At the r2SCAN meta-GGA level, an N dangling bond (backed by two Si) with added F near the interface of Si3N4 on the polar faces of Al0.25Ga0.75N (4.6 Å into the amorphous Si3N4 from interface 2, the N face, (000-1), of Al0.25Ga0.75N against Si3N4) (remark: one site in one model; the site was built around H, so may be tight; a lower structure may be missing; the passivant doesn't stay bonded at the defect; the defect moves or rebonds away from this site; not checked against measurements) shows a passivation energy referenced to molecular F2 (negative = exothermic, E_F at mid-gap of Al0.25Ga0.75N) of -1.46 eV and a ΔE_r of passivation by HF releasing 1/2 H2 (ΔE_r < 0 exothermic), E_F = midgap of Al0.25Ga0.75N of 1.36 eV.
At the HISS level, V_O + F near the GeO2/Ge(001) interface (0.4 Å into the amorphous GeO2 from interface 1) (remark: one site in one model; not checked against measurements) shows a reaction energy ΔE for passivation with a reservoir of F2 molecules (Fermi level in the middle of the germanium band gap, negative when exothermic) of -3.80 eV and an energy of passivation by HF with elimination of 1/2 H2 (E_F midway between the Ge VBM and CBM, negative if exothermic) of -0.76 eV.
According to HSE06 hybrid DFT, a V_O carrying 2 extra F atoms near the Si4O5N2/Si(001) heterointerface (0.6 Å into the Si from interface 2) (remark: one site in one model; a nearby site is lower; a lower state of another sort isn't counted; not checked against measurements) has a reaction energy ΔE for passivation with a reservoir of F2 molecules (Fermi level in the middle of the silicon band gap, negative when exothermic) of -7.32 eV and a passivation reaction energy (negative if exothermic) from 2 HF, releasing H2 (Fermi level at mid-gap of Si) of -1.51 eV.
At the HISS level, a (V_N + 2F) defect near the interface of Si3N4 on the polar surfaces of GaN (1.4 Å into the amorphous Si3N4 from interface 2, the N face, (000-1), of GaN against Si3N4) (remark: one site in one model; not checked against measurements) shows a passivation energy referenced to molecular F2 (negative = exothermic, E_F at mid-gap of GaN) of -8.31 eV and a passivation reaction energy (negative if exothermic) from 2 HF, releasing H2 (Fermi level at mid-gap of GaN) of -2.23 eV.
According to HISS, a C dangling bond with three Si neighbors and an added F atom near the polar 4H-SiC/SiO2 interface in model 2 (1.0 Å into the 4H-SiC from interface 2, the C face, (000-1), of 4H-SiC against SiO2) (remark: one site in one model; the site was built around H, so may be tight; a lower structure may be missing; not checked against measurements) has a passivation energy (negative if exothermic) relative to molecular F2, for E_F at the 4H-SiC mid-gap of -2.84 eV and a reaction energy of passivation by HF with 1/2 H2 released (negative if exothermic), E_F at mid-gap of 4H-SiC of 0.20 eV.
According to r2SCAN meta-GGA, a (V_O + 2F) defect near the interface of SiO2 on the polar surfaces of GaN (1.4 Å into the amorphous SiO2 from interface 2, the N face, (000-1), of GaN against SiO2) (remark: one site in one model; includes a wider rearrangement of the stack; not checked against measurements) has a passivation energy referenced to molecular F2 (negative = exothermic, E_F at mid-gap of GaN) of -6.92 eV and a passivation reaction energy (negative if exothermic) from 2 HF, releasing H2 (Fermi level at mid-gap of GaN) of -1.29 eV.